DFT results

In2Ga2AlAs5 (I-4m2) by PBEsol → cell volume per atom 24.8 Å³ per atom
CaCu2Sn (R-3m, rhombohedral) by LDA (remark: doubtful) → average band velocity magnitude at EF 7.952 10⁵ m/s
Sr2CdSb2 (Cmc21, orthorhombic) by HSE06 → calculated Eg (direct) 1.272 eV
HfSSe (P3m1), -2.4% biaxial strain in the (0001) plane by rVV10 → strain energy 13.31 meV atom⁻¹, average in-plane stress (tensile positive) -3.715 GPa
CaGaN (P4/nmm, tetragonal) by PBEsol → bulk modulus B0 84 GPa
RbNaAu2SeS (Amm2) by r²SCAN → cell volume per atom 29.0 Å³ per atom
zirconium triselenide (P21/m, monoclinic), uniaxial [010] strain of -1% by optPBE-vdW → calculated Eg (direct) 0.565 eV
Hf2SiGe (Amm2) by PBEsol+SOC → D(E) averaged from about 0.2 eV below to about 0.2 eV above EF 0.232 states/eV per atom
Ba2ScTiO6 (Fm-3m) by HSE06 → calculated band gap 0.00 eV
CaMg2CdO4 (Cmmm, orthorhombic), (001) biaxial strain, ε = +3% by r²SCAN → strain energy 17.93 meV atom⁻¹, average in-plane stress (tensile positive) 7.916 GPa
ScZrP2 (P4/mmm, tetragonal) by r²SCAN → basal-plane ρe-ph at 300 K 20.95 uOhm cm, phonon contribution to the c-axis resistivity at 300 K 15.77 uOhm cm, λe-ph 0.384, electron mean free path λ (300 K) 7.767 nm
Ag2GeS2Te (Imm2, orthorhombic), lattice parameters set to Ag2SnS2Te values by r²SCAN → calculated Eg (direct) 0.256 eV
RbLiMgO2 (C2/m) by HSE06 → crystal density 3.539 g/cc, mean nearest-neighbour (NN) spacing 2.161 Å, unit-cell parameter a 10.89 Å, unit-cell edge length b 3.395 Å, unit-cell parameter c 8.508 Å, cell angle beta (conventional cell) 117.5 deg
LaAg2Al2 (I4/mmm, tetragonal) by SevenNet-l3i5 (machine-learned potential) → cell volume per atom 21.9 Å³ per atom
Fe2Co3Ge (P-3m1, trigonal) by PBEsol (remark: without LO-TO splitting) → highest phonon wavenumber at q = 0 (without LO–TO splitting) 268 cm^-1
Ni2AuSn2 (P3m1, trigonal), at p = 3 GPa by mBEEF → D(E) averaged from about 0.2 eV below to about 0.2 eV above EF 0.374 states/eV per atom
Fe9Zn2Cd (Cmmm) by optB86b-vdW+SOC (remark: doubtful) → calculated band gap 0.00 eV
CsGaAsH (P3m1, trigonal) by PBEsol (remark: doubtful) → εs 12.6
ZrGeO4 (Cmmm), -3% biaxial strain in the (001) plane by r²SCAN → unit-cell parameter a 6.327 Å, unit-cell edge length b 6.477 Å, unit-cell parameter c 3.132 Å, crystal density 5.896 g/cc, mean nearest-neighbour (NN) spacing 1.909 Å, shortest center-to-vertex distance in the Zr coordination polyhedron 2.054 Å
Pd4PtAg4 (I4/mmm, tetragonal), uniaxial [001] strain of +2% by HSE06 → cell volume per atom 16.1 Å³ per atom
Hf2PtAl3 (Cmmm, orthorhombic), lattice parameters set to Ti2PtAl3 values by PBEsol (remark: without LO-TO splitting) → highest phonon wavenumber at q = 0 (without LO–TO splitting) 372 cm^-1
Mg2BiAsP2 (P1, triclinic) by HSE06 (remark: doubtful: the cell and its end members may not have kept one structure) → ΔE_mix vs. C2 Mg2AsP3 and C2 Mg2Bi3As 28.61 meV atom⁻¹
argon (Pm-3n, cubic) by RS-DDH → calculated Eg (direct) 13.94 eV [lab value: Ar (fcc, Fm-3m): band gap 14.19 eV]
MgCd2Zn4O7 (Cm, monoclinic), (001) biaxial strain, ε = +1% by HSE06 → calculated Eg (direct) 2.470 eV, strain energy 1.532 meV atom⁻¹, average in-plane stress (tensile positive) 2.260 GPa